DFT results

According to r²SCANh, KLiSn$_{2}$Te$_{3}$ (P4/nmm, No. 129) has a magnetic moment per atom of 0.00 μB per atom.

According to r²SCAN, GaAlO2 (R-3m) has a bulk modulus of 177 GPa.